Formula  Space group  System  Theory  Remark  Result
Σ21 (4-21)[11-2] symmetric tilt grain boundary in fcc Al  -  -  r2SCAN  this method missed its lab check  grain boundary energy 0.615 J m⁻²; excess volume per unit area 0.39 Å
Ru(chd) adsorbed on Ru(10-11)  -  chd: 1,3-cyclohexadiene  rev-vdW-DF2  -  q_ads (Bader) -0.23 e; work function change upon adsorption at one adsorbate per 0.93 nm² -0.94 eV; highest harmonic wavenumber of the adsorbate 3032 cm-1
In-Ga-Zn oxide (amorphous, 3:1:1 metal atomic ratio)  -  metal atom (of those within 4 Å) whose 1s level changes most at interstitial H (charge +1)  HSE06 on r2SCAN geometries  such values missed their lab check, which had only other elements; a learned potential made the glass; some sites include a lasting rearrangement of the glass  ¹¹⁵In C_Q magnitude (mean of 11 In sites) 250 MHz; smallest absolute ¹¹⁵In quadrupole coupling constant C_Q among 11 sites where the atom is In 161 MHz; magnitude of the ¹¹⁵In NQCC C_Q, highest of 11 In-occupied sites 330 MHz; 1σ scatter of absolute ¹¹⁵In C_Q values over 11 sites occupied by In 68 MHz; average absolute ¹¹⁵In quadrupole coupling constant C_Q for the 4 sites where In is bonded to 5 O 254 MHz; average absolute ¹¹⁵In quadrupole coupling constant C_Q for the 6 sites where In is bonded to 6 O 235 MHz
InGaZnO4 in a low-density amorphous state at 5.24 g/cm³  -  O atom (bonded to 3 In; 3.79 Å from the defect) at an O vacancy (charge 0; the missing O was bonded to 1 In and 2 Zn; nearest metals In at 1.7 Å, Zn at 1.7 Å, Zn at 2.9 Å, Ga at 3.1 Å and Ga at 3.3 Å)  r2SCAN  such values missed their lab check; a learned potential made the glass  ¹⁷O QCC (C_Q) 4.81 MHz; electric field gradient asymmetry parameter 0.49
gas-phase dissociative ionization e⁻ + SiH2(NMe3) → SiH2⁺ + NMe3 + 2 e⁻  -  -  CCSD(T)//ωB97X-D3(BJ)  not checked against measurements  reaction threshold energy from thermochemistry at 0 K 10.52 eV
β-Si3N4  P6_3/m  complex formed by Hf at the Si position and C at the Si position, charge -2, C1 symmetry, local vibrational mode: the highest of 2, mainly a stretch of N-C  PBEsol at r2SCAN's lattice  -  vibrational frequency in the harmonic approximation 1475 cm-1
SiO2 (amorphous, Si-CH3 surface density 4.1/nm²)  -  methoxo(methyl)bis(methylcyclopentadienyl)hafnium adsorbed, 1.45 nm² cell  transition-state theory on r2SCAN+rVV10  not checked against measurements; one patch of a glass that a learned potential made; the slab may have a lower form  activation energy for molecular desorption from the Arrhenius equation at 250 °C 0.61 eV; log10 of the prefactor of molecular desorption in s⁻¹ at 250 °C 18.4; 150 °C rate constant for desorption as the intact molecule, as log10(k/s⁻¹) 11.0; 250 °C rate constant for desorption as the intact molecule, as log10(k/s⁻¹) 12.4
Y adsorbed on free-standing single-layer 2H-MoSe2  -  -  r2SCAN+rVV10+SOC  the same atoms are lower as another defect; such values missed their lab check  (+/0) defect level above the top of the valence band 0.91 eV; (+/0) defect level below the bottom of the conduction band 0.55 eV; (+1/0) charge transition level relative to the vacuum level -4.57 eV; (0/-) defect level above the top of the valence band 1.73 eV; (0/-) defect level below the bottom of the conduction band -0.27 eV; (0/-1) charge transition level relative to the vacuum level -3.75 eV
rutile TiO2–HfO2 with (100) superlattice ordering  -  2 and 1 cation planes in turn, stress-free, space group Pnn2, the ideal rutile cell's axes  LDA  not checked against measurements; the rutile cell can't hold a distortion that may lower it; undoped rutile TiO2 comes out much too soft  mean Ti polar displacement ⟨ua⟩ 0.000 Å; site-averaged Ti polar displacement δb 0.000 Å; average Ti polar off-centering along c 0.130 Å
amorphous HfO2 with 6.7 OH/nm²  -  reaction O-H* + MoCl5 → O-MoCl4* + HCl at a full inhibitor layer of 3-hexyne (bound by hexyne + H* → C6H11*; 2.5 per nm²), less one molecule per cell,, 1.19 nm² cell  rev-vdW-DF2//r2SCAN+rVV10  not checked against measurements; from a constrained structure, not a true saddle; one patch of a glass that a learned potential made; the true top may be higher  energy of the transition state with respect to the separated reactants -1.20 eV; activation barrier from the adsorbed state -0.08 eV; increase in TS energy caused by the inhibitor, relative to the uninhibited surface, each at its best site 0.43 eV
diamond cubic Si  -  complex formed by a C interstitial and substitutional Al, charge 0, spin 1/2, about C2v symmetry, nucleus: Si with 1 C at 1.82 Å and 3 Si at 2.33 to 2.46 Å, 1.82 Å from the atom with the most spin, mean of 2 alike  r2SCAN on HSE06 geometries  -  net unpaired spin inside the atomic Voronoi polyhedron 0.006 electrons
gas-phase reaction Cu(hfac)(C2H4) → Cu(hfac) + C2H4  -  hfac: hexafluoroacetylacetonato  a collision-limit estimate on CCSD(T)//PBE0-D3(BJ)  not checked against measurements  log10 k∞ (s⁻¹), upper bound, 200 °C -0.2; log10 k∞ (s⁻¹), upper bound, 300 °C 3.1; log10 k∞ (s⁻¹), upper bound, 400 °C 5.3
bare TiN(100) surface  -  reaction [C2H2N3]* + MoO2Cl2 → Cl* + [C2H2N3]MoO2Cl* at a full inhibitor layer of 1,2,4-triazole (bound by triazole → C2H2N3* + ½ H2; 5.6 per nm²), less one molecule per cell,, 1.78 nm² cell  rev-vdW-DF2//r2SCAN+rVV10  not checked against measurements  energy of the transition state with respect to the separated reactants -0.22 eV; activation barrier from the adsorbed state 1.12 eV
Si–Si bond rupture in aqueous medium with HF2⁻ as the etching species (silicon represented by the cluster Si(SiH3)2(OH)–SiH3)  -  1 further explicit water, etchant at 1 mol/L, associative path  PBE0-D3(BJ)/SMD//B3LYP-D4  this method missed its lab check; in ωB97M-V/SMD it lies below a neighboring minimum, so is no barrier from that side; with so few waters the separated reactants lie too high, so the etchant seems too reactive  G(TS3, H transfer) − G(isolated reactants) at 25 °C 65.6 kJ/mol
gas-phase reaction AlMe2I → AlMe2 + I  -  -  a collision-limit estimate on CCSD(T)//PBE0-D3(BJ)  not checked against measurements  log10 k∞ (s⁻¹), upper bound, 200 °C -24.0; log10 k∞ (s⁻¹), upper bound, 300 °C -17.0; log10 k∞ (s⁻¹), upper bound, 400 °C -12.1
amorphous In-Ga-Zn oxide (In:Ga:Zn = 1:3:6)  -  Zn atom (bonded to 4 O; 2.74 Å from the defect) at interstitial H (charge -1; as a hydroxyl; nearest metals Zn at 2.4 Å, Zn at 2.4 Å, Zn at 2.6 Å, Zn at 2.7 Å and In at 2.7 Å)  HSE06 on r2SCAN geometries  such values missed their lab check; a learned potential made the glass; it may ionize in a larger cell; metals trap two of the electrons, and in HSE06 such forms are almost never as stable as charge +1  C_Q(⁶⁷Zn) 34.6 MHz
loss of H⁻ from HCS on gas-phase electron attachment to leave neutral CS  -  -  CCSD(T)//ωB97X-D3(BJ)  not checked against measurements  reaction threshold energy from thermochemistry at 0 K 1.39 eV
N on O's site with added H near the interface of amorphous Al2O3 on amorphous InGaZn4O7  -  6.4 Å into the amorphous InGaZn4O7 from interface 1  HISS  one site in one model; includes a wider rearrangement of the stack; its depth differs with its charge; not checked against measurements  binding energy of H relative to a free H atom (positive if bound), charge state +3 before and after binding 4.11 eV; E_bind of H (isolated-atom reference, positive = stable against loss of the atom), EF at mid-gap of amorphous InGaZn4O7 4.07 eV
gaseous C6H18Ge2S (SMILES [CH3][Ge]([CH3])([CH3])[S][Ge]([CH3])([CH3])[CH3])  -  from the crystal with space group C2/c, 2 formula units per primitive cell, hypothetical packing copied from the Si analogue  rev-vdW-DF2  -  dipole moment 1.93 D; lowest harmonic vibrational frequency 46 cm-1; average length of the Ge–S bonds 2.250 Å; average length of the Ge–C bonds 1.963 Å
vertical heterostructure of one InSe monolayer on one polar α-In2Se3-type Ga2Te3 monolayer  -  1×1 on 1×1 cells, the polar layer strained to fit, the polar layer's dipole away from InSe, which lies on its sixfold side  rev-vdW-DF2 with spin-orbit coupling  not checked against measurements; rough, as the gap is nearly or fully closed  VBM at Γ relative to the vacuum level above -5.010 eV; VBM weight on layer 1 from the bottom 100 %; VBM weight on layer 2 from the bottom 0.00 %; E_CBM − E_vac(top) at 0.96 of the way from Γ to M -5.092 eV; share of the CBM partial charge density in layer 1 from the bottom 94 %; share of the CBM partial charge density in layer 2 from the bottom 6 %
an interstitial N2 molecule in amorphous In-Zn oxide (In:Zn = 1:5)  -  at a site beside a void where it rests at charge 0 as an N2 molecule, with N bonded to Zn at 2.46 Å, and N bonded to Zn at 2.18 Å, Fermi level at the conduction band minimum, against N2 gas  DD-PBE0  a learned potential made the glass; not checked against measurements; without dispersion; one site in one model; includes a lasting rearrangement of the glass  energy of formation for charge state 0 1.91 eV
C  Fd-3m  Rh on C's site, in its lowest form at each charge  HSE06  the spin is unsure  minimum eigenvalue of the elastic dipole tensor P(q = -1), electron chemical potential at the VBM (positive for a defect that expands the host) 25.4 eV; intermediate principal double-force moment of the defect (elastic dipole, positive = expansive), charge -1, Fermi level at the top of the valence band 26.1 eV; largest principal value of the elastic dipole tensor in charge state -1 with the Fermi level at the VBM (positive for lattice expansion) 59.7 eV
O vacancy in amorphous In–Ga–Zn–O with a cation ratio In:Ga:Zn of 2:1:2  -  161-atom sample no. 3  HSE06  a learned potential made the glass; not checked against measurements; the RPA puts such levels lower in energy  Ec − E(+2/0), lowest-energy site for each charge state -0.21 eV
RhAl  Pm-3m  substitutional H (H_Rh) in the off-centre configuration  r2SCAN  not checked against measurements  defect formation energy relative to the lowest-energy H site at the Rh-rich limit where a native defect becomes spontaneous 1.72 eV; defect formation energy relative to the lowest-energy H site at the Al-rich limit where a native defect becomes spontaneous 0.00 eV; ΔEf relative to the most stable H site (midpoint chemical potentials) 0.09 eV